{"compound": "monoclinic zirconia", "system": "Mo_Zr defect, charge +1, spin 1/2, about C1 symmetry, nucleus: Mo with 7 O at 1.88 to 2.31 Å, part of the defect and with the most spin", "method": "PBEsol on HSE06 geometries", "remark": "not checked against measurements", "⁹⁵Mo quadrupolar coupling constant C_Q [MHz]": 9.52}
{"compound": "the aqueous oxidation of the Zn-S bond of Zn(OH)(H2O)2-SH (a cluster model of ZnS) by H2O2", "system": "3 further explicit waters, etchant at 1 mol/L, an alternative to the lowest path found, multistep oxidation", "method": "r²SCAN-D4/SMD//B3LYP-D4", "remark": "this method missed its lab check; the metal has fewer neighbors than in many solids, so may react far more easily than its film; the metal may hold too few waters; ωB97M-V's barriers on metals are below measured ones", "free energy of activation ΔG_act (25 °C, max. rise from reactants or any prior minimum) [kJ mol⁻¹]": 67.1}
{"compound": "amorphous In-Ga-Zn-O (In:Ga:Zn = 2:3:1)", "system": "Zn atom (bonded to 4 O at 1.89 to 2.02 Å) (the higher in coupling of 2 such), quenched, defect-free, sample ID 6", "method": "r2SCAN", "remark": "such values missed their lab check; a learned potential made the glass", "zinc-67 quadrupolar coupling C_Q [MHz]": 21.1, "EFG asymmetry parameter η": 0.80}
{"compound": "ZrCl at Al-terminated ZrAl₃(110) (D0₂₃ phase)", "method": "rev-vdW-DF2", "net charge of the adsorbed species by Bader analysis [e]": 0.51, "work-function difference between the surface with and without the adsorbate, one adsorbate per 1.47 nm² [eV]": 0.55, "highest harmonic wavenumber of the adsorbate [cm-1]": 369}